Q: What does r²SCAN+rVV10 with HSE06 band edges give for a Eu dopant on a Bi site in tetradymite-type Bi2Te2Se (R-3m, rhombohedral) (remark: further charges may be stable)?
A: The (0/-) thermodynamic transition level above the valence band edge is 0.29 eV and the (0/-) thermodynamic transition level below the conduction band edge is 0.42 eV.

Q: What does HSE give for an As antisite on the Al site in Al8SbAs7 (F-43m, cubic) (on the 16e position, fractional coordinates 0.13, 0.13, 0.13)?
A: The ZPL (h⁺ capture at q = 0) is 0.94 eV, the lattice reorganization energy λ (h⁺ capture, initial q = 0) is 0.16 eV, the average phonon energy for hole capture in charge state 0 is 34 meV, the lower-bound Huang-Rhys factor for capture of a hole by the defect with charge 0 is 4.6, the classical barrier ΔEb for non-radiative hole capture in the 0 charge state is 0.98 eV and the vertical emission energy for radiative hole capture by the 0 state is 0.78 eV.

Task: estimate the HSE result for interstitial W (W_i) diffusion in carborundum (SiC) (4H, neutral charge state) (remark: this method missed its lab check).
Answer: migration energy within the (0 0 1) plane 3.18 eV

Task: estimate the r²SCAN result for the (11-20) surface plane of magnesium carbodiimide (MgCN2) (R-3m, rhombohedral) (terminated by MgCN2 over MgCN2, from the bulk band edges).
Answer: EA 1.25 eV

Task: estimate the r²SCAN+rVV10 result for the (101) surface of anti-Ruddlesden-Popper Ba4Sb2O (I4/mmm) (ending in BaO over Ba and, on the other side, ending in Ba over Sb).
Answer: average surface energy 0.62 J m-2 and tensile surface stress averaged over both faces and all in-plane directions 0.3 N/m

Q: What does r²SCAN with HSE06 band edges give for a La antisite on the Sc site in La2ScAlO6 (P2_1/c, monoclinic) (in the growth regime where the defect forms most readily) (remark: further charges may be stable)?
A: The formation energy (EF = Eg/2) is 2.68 eV.

Task: estimate the r²SCAN+rVV10 with HSE06 band edges result for a Li dopant on a Mg site in Mg3ZnTe4 (P-43m, cubic) (remark: further charges may be stable).
Answer: (0/-) thermodynamic transition level above the valence band edge 0.56 eV and (0/-) thermodynamic transition level below the conduction band edge 2.26 eV

Q: What does HSE give for the Zr(C2O4)(OH)2(110) surface (C2/c, monoclinic) (terminated by O over CH, from the bulk band edges)?
A: The EA is 2.07 eV.

Q: What does r²SCAN give for the (001) surface plane of simmonsite (Na2LiAlF6) (terminated by 2 F over LiAl, from the bulk band edges)?
A: The ionization potential is 9.09 eV.

Task: estimate the r²SCAN result for the (010) surface of La2Ag3Ga (Pmm2) (ending in LaAg2 over LaAgGa and, on the other side, ending in LaAgGa over LaAg2).
Answer: average surface energy 1.10 J m-2 and tensile surface stress averaged over both faces and all in-plane directions 1.1 N/m

Task: estimate the r²SCAN result for ScAl7N8 (Cm, monoclinic).
Answer: atomic volume 10.9 Å³ per atom

Task: estimate the r²SCAN result for the Hf6C5O(001) surface (C2/m, monoclinic) (terminated by half a plane of C2O over 3 Hf).
Answer: O surface-atom displacement along the outward normal, referenced to the slab center -0.35 Å and C surface-atom displacement along the outward normal, referenced to the slab center -0.28 Å

Task: estimate the r²SCAN+rVV10 with HSE06 band edges result for a Te antisite on the Bi site in bismuth tellurium iodide (BiTeI) (P2_1/m, monoclinic).
Answer: (-/3-) thermodynamic transition level above the valence band edge 1.53 eV and (-/3-) thermodynamic transition level below the conduction band edge 0.20 eV

Q: What does PBE0 give for a C dopant on an O site in monoclinic hafnium(IV) oxide (P2_1/c, monoclinic) (remark: the host may rearrange around C_O(+6); C_O(+6) may not be converged)?
A: The (6+/4+) thermodynamic transition level above the valence band edge is 2.44 eV.

Q: What does r²SCAN+rVV10 give for the Cs2HgO2(101) surface (I4/mmm, tetragonal) (terminated by Cs over O, from the bulk band edges)?
A: The ionization potential is 3.18 eV.

Task: estimate the r²SCAN+rVV10 result for the (100) surface of rock-salt PbSe (Fm-3m) (ending in PbSe over PbSe).
Answer: γ_surf 0.37 J m-2